BaNi5P3 [Cmcm] was studied in r2SCAN, where its density of states at the Fermi energy equals 0.55 per eV per atom.